First-principles data

We ran N12-SX on the (110) surface of CdPo (space group F-43m) (9.5 Å film) and found that its electron affinity is 3.70 eV.

When an ordered Cs₀.₅Na₂.₅Bi(112̄0) slab (space group No. 156) (10.9 Å film) is calculated with r²SCAN, the valence band maximum below the vacuum level is 3.11 eV.

When the neutral V_Al defect (site 3 of 4) in FeAl₅ (space group No. 11) (36-atom cell) is calculated with r²SCAN, the mean radial displacement of the defect's first coordination shell (positive outward) is -0.046 Å and the maximum host-atom displacement is 0.181 Å.

When PdGeSe3 (space group C2/m) is calculated with rev-vdW-DF2, the volume is 24.5 A^3/atom.

We ran vdW-DF3-opt1 on Rh5Al (space group Cmmm) and found that its density of electronic states g(E) within roughly 0.4 eV on either side of the Fermi level is 1.149 states/eV per atom.

When a ScFeIrRh(110) slab (space group No. 216) (6.5 Å film) is calculated with BEEF-vdW, the net spin moment is 0.98 μB per atom.

When the Bi_Mg defect in AlB2-type magnesium diboride (6.25% Bi) is calculated with TM, the density of electronic states g(E) within roughly 0.4 eV on either side of the Fermi level is 0.218 states/eV per atom.

We ran LDA on the neutral V_Rb defect (13-fold site) in Rb₅CoTeO₂ (space group No. 123) (36-atom cell) and found that its computed largest E_g near the Fermi energy is 0.695 eV and its computed energy of the lowest unoccupied state relative to the highest occupied state is 0.000 eV.

We ran LDA on a HfZr₂Ga₂(100) slab (space group No. 127) (10.8 Å film) (remark: doubtful: it includes the strain energy of another functional's geometry) and found that its γ_surf is 2.35 J m-2.

When a CsAgS₃(110) slab (space group No. 15) (10.3 Å film) is calculated with SCAN+rVV10 (remark: doubtful: it includes the strain energy of another functional's geometry), the γ_surf is 0.28 J m-2.

We ran GGA-PBEsol on the Cd_Tl defect in TlO₄Br (space group No. 62) (1 in 4) (remark: doubtful) and found that its energy of substitution is 0.75 eV.

We ran GGA-PBEsol on the Ag_Ir defect in La₂MnIr₃ (space group No. 166) (1 in 12) and found that its density of electronic states g(E) within roughly 0.4 eV on either side of the Fermi level is 0.707 states/eV per atom, its spin polarisation near the Fermi level is -8.07 %, its total magnetic moment per cell is 11.39 μB and its maximum local spin moment is 2.948 μB.

We ran TASK on the N_S defect in KGdS₂ (space group No. 166) (12.5% N) and found that its total magnetic moment per cell is 27 μB and its maximum local spin moment is 6.762 μB.

When Cr₄BC (space group No. 43) is calculated with r²SCAN, the mass density is 7.116 g cm⁻³, the mean distance to the closest neighbouring atom is 2.130 Å, the a-axis lattice constant is 4.140 Å, the length of lattice vector b is 7.287 Å, the cell parameter along the c axis is 14.28 Å and the mean nearest-neighbour (NN) distance of boron for a coordination number of 10 is 2.150 Å.

We ran r²SCAN on a (101̄0) slab of Ti₆NiAs₂ (about 12 Å thick (on the ordered crystal's own axes), with Hf for the outermost Ti) (remark: doubtful) and found that its vacuum work function is 3.63 eV.

We ran r²SCAN on a MgZr₃Rh₄(112̄0) slab (space group No. 166) (4.6 Å film) and found that its γ_surf is 1.57 J m-2.

We ran r²SCAN+D3(BJ) on 1T-chromium disulfide and found that its computed bandgap energy is 0.00 eV.

When an ordered Ga₀.₂Al₀.₈P₀.₈As₀.₂(100) slab (space group No. 44) (7.8 Å film) is calculated with r²SCAN, the electron affinity is 4.17 eV.

When the Zn_Ni defect (site 4 of 4) in RhCoNi₄Al₆ (space group No. 25) (1 in 8) is calculated with HSE (remark: doubtful), the energy of substitution is 1.89 eV.

When FeCo₃Ni₈ (space group No. 162) is calculated with PET-OMat-S (machine-learned potential), the lowest optical-branch frequency at the BZ center (negative for an imaginary mode) is 103.9 cm^-1.

We ran HSE03 on PdSiS₂Se (space group No. 12) and found that its computed largest E_g near the Fermi energy is 1.971 eV and its computed energy of the lowest unoccupied state relative to the highest occupied state is 1.971 eV.

We ran r²SCAN on CaZrO3 (space group R-3) (remark: doubtful) and found that its effective mass of electrons is 1.94 m_0.

We ran HSE06+D3(BJ) on ZrSeTe (space group No. 186) (remark: doubtful) and found that its computed bandgap energy is 0.23 eV.

When a V₄MoMn₅(110) slab (space group No. 123) (4.0 Å film) is calculated with SevenNet-l3i5 (machine-learned potential), the γ_surf is 2.83 J m-2.